Simulation summary

## F on O's site in a stack of monoclinic HfO2(010) between TiN(001) electrodes, 9.9 Å from the electrode's outer plane at interface 1, in the monoclinic HfO2, at a site bonded to 3 Hf, 9.4×10¹³ per cm²
LAK results
remark: one site in one model
charge state q(E_F = E_F,electrode): 1 e
ΔN_Bader of the electrode due to the defect (positive for electrons gained): 0.44
Bader partial charge of F: -0.82 e

## TiN(001)/a-Al2O3/TiN(001) stack with 5.2 excess O nm⁻² and an interstitial H, 8.4 Å from the outermost electrode plane at interface 1, in a-Al2O3, 8.6×10¹³ cm⁻²
HSE06 results
remark: one site in one model
charge state q(E_F = E_F,electrode): 1 e
ΔN_Bader of the electrode due to the defect (positive for electrons gained): 0.38
minimum bond length at the H atom (H–O bond): 0.980 Å
Bader partial charge of H: 0.63 e

## single missing O atom in a stack of amorphous SiO2 between two TaN(001) electrodes with 4.0 further O atoms per nm², within the amorphous SiO2 layer, d = 7.6 Å from the electrode's outermost plane, interface 1, 2 Si neighbours, 8.0×10¹³ cm^-2
HSE06 results
remark: one site in one model
charge state q(E_F = E_F,electrode): 0.00 e
ΔN_Bader of the electrode due to the defect (positive for electrons gained): 0.01
smallest Si-Si separation across the vacancy: 2.56 Å

## interstitial O in a stack of monoclinic ZrO2(010) between TiN(001) electrodes with 5.5 more O per nm², 8.1 Å from the electrode's outer plane at interface 1, in the monoclinic ZrO2, 9.2×10¹³ per cm²
LAK results
remark: one site in one model
charge state q(E_F = E_F,electrode): -2 e
ΔN_Bader of the electrode due to the defect (positive for electrons gained): -0.71
Bader partial charge of O: -1.30 e

## substitutional Cl at the O site in orthorhombic Hf0.5Zr0.5O2 between TiN(111) electrodes with an excess of 5.6 O per nm², in Hf0.5Zr0.5O2 (orthorhombic), d = 7.3 Å from the outer electrode plane at interface 1, bonded neighbors 2 Hf + 1 Zr, 6.3x10^13 cm^-2
LAK results
remark: one site in one model; the oxide holds a little charge at the Fermi level
charge state q(E_F = E_F,electrode): -1 e

## interstitial O in a stack of orthorhombic Hf0.5Zr0.5O2 between W(001) electrodes with 6.0 more O per nm², 7.1 Å from the electrode's outer plane at interface 1, in the orthorhombic Hf0.5Zr0.5O2, 7.5×10¹³ per cm²
LAK results
remark: one site in one model; the defect moves or rebonds away from this site
charge state q(E_F = E_F,electrode): -2 e
ΔN_Bader of the electrode due to the defect (positive for electrons gained): -1.06
Bader partial charge of O: -1.37 e

## V_O in an Mo(110)/a-Al2O3/Mo(110) stack with 6.2 extra O atoms per nm², within the amorphous Al2O3 layer, d = 8.2 Å from the electrode's outermost plane, interface 1, 3 Al neighbours, 8.9×10¹³ cm^-2
r2SCAN results
remark: one site in one model; only metastable here
charge state q(E_F = E_F,electrode): 0.00 e
ΔN_Bader of the electrode due to the defect (positive for electrons gained): 0.00
smallest Al-Al separation across the vacancy: 2.84 Å

## O vacancy in a stack of amorphous HfO2 and amorphous SiO2 between TiN(001) electrodes with 1.7 more O per nm², 6.5 Å from the electrode's outer plane at interface 1 (with the amorphous HfO2), in the amorphous HfO2, at a site bonded to 3 Hf, 8.6×10¹³ per cm²
r2SCAN results
remark: one site in one model
charge state q(E_F = E_F,electrode): 0.00 e
ΔN_Bader of the electrode due to the defect (positive for electrons gained): 0.00
smallest Hf-Hf separation across the vacancy: 3.22 Å

## V_O in a TaN(001)-electrode stack of amorphous HfO2, within the amorphous HfO2 layer, d = 5.7 Å from the electrode's outermost plane, interface 1, 4 Hf neighbours, 8.0×10¹³ cm^-2
r2SCAN results
remark: one site in one model
charge state q(E_F = E_F,electrode): 0.00 e
ΔN_Bader of the electrode due to the defect (positive for electrons gained): 0.01
smallest Hf-Hf separation across the vacancy: 3.21 Å

## O vacancy in a stack of monoclinic HfO2(010) sandwiched between Pt(111) electrodes, 7.1 angstrom from the electrode's outer atomic plane at interface no. 1, inside monoclinic HfO2, bonding partners 3 Hf, 9.4×10¹³ per square centimetre
LAK results
remark: one site in one model; includes a false magnetism of the electrode
charge state q(E_F = E_F,electrode): 2 e
ΔN_Bader of the electrode due to the defect (positive for electrons gained): 0.86

## O vacancy in TaC(001)/m-HfO2(001)/TaC(001), 6.3 angstrom from the electrode's outer atomic plane at interface no. 2, inside monoclinic HfO2, bonding partners 3 Hf, 7.5×10¹³ per square centimetre
LAK results
remark: one site in one model
charge state q(E_F = E_F,electrode): 0.00 e
ΔN_Bader of the electrode due to the defect (positive for electrons gained): 0.00

## La_Si substitution in the W(110)/amorphous SiO2/W(110) sandwich containing 1.8 extra O per nm², within the amorphous SiO2 layer, d = 9.5 Å from the electrode's outermost plane, interface 1, 4 O neighbours, 8.8×10¹³ cm^-2
HSE06 results
remark: one site in one model
charge state q(E_F = E_F,electrode): -1 e
ΔN_Bader of the electrode due to the defect (positive for electrons gained): -0.43
minimum bond length at the La atom (La–O bond): 2.21 Å
Bader partial charge of La: 2.24 e

## La on Hf's site in a stack of monoclinic HfO2(010) between Mo(110) electrodes with 5.6 more O per nm², 8.0 Å from the electrode's outer plane at interface 1, in the monoclinic HfO2, at a site bonded to 7 O, 9.4×10¹³ per cm²
LAK results
remark: one site in one model
charge state q(E_F = E_F,electrode): -1 e
ΔN_Bader of the electrode due to the defect (positive for electrons gained): -0.40
Bader partial charge of La: 2.17 e

## V_O in a TaN(001)-electrode stack of amorphous Al2O3, within the amorphous Al2O3 layer, d = 8.8 Å from the electrode's outermost plane, interface 2, 3 Al neighbours, 8.0×10¹³ cm^-2
r2SCAN results
remark: one site in one model; includes another atom's leaving its site
charge state q(E_F = E_F,electrode): 0.00 e
ΔN_Bader of the electrode due to the defect (positive for electrons gained): -0.06
smallest Al-Al separation across the vacancy: 2.67 Å

## V_O in a TiN(001)-electrode stack of amorphous Ta2O5, within the amorphous Ta2O5 layer, d = 9.0 Å from the electrode's outermost plane, interface 1, 3 Ta neighbours, 8.6×10¹³ cm^-2
LAK results
remark: one site in one model; only metastable here; the oxide holds a little charge at the Fermi level
charge state q(E_F = E_F,electrode): 0.00 e

## Al_Si in an amorphous-SiO2 stack between TiN(001) electrodes carrying 1.7×10¹⁴ additional O per cm², within the amorphous SiO2 layer, d = 10.4 Å from the electrode's outermost plane, interface 2, 4 O neighbours, 8.6×10¹³ cm^-2
LAK results
remark: one site in one model
charge state q(E_F = E_F,electrode): -1 e
ΔN_Bader of the electrode due to the defect (positive for electrons gained): -0.49
Bader partial charge of Al: 2.61 e

## interstitial H in a stack of monoclinic HfO2(010) between W(110) electrodes with 5.6 more O per nm², 9.4×10¹³ defects/cm² in monoclinic HfO2, 10.4 Å from the electrode's outermost atomic layer at interface 1
HSE06 results
remark: one site in one model
charge state q(E_F = E_F,electrode): 1 e
ΔN_Bader of the electrode due to the defect (positive for electrons gained): 0.39
minimum bond length at the H atom (H–O bond): 0.970 Å
Bader partial charge of H: 0.60 e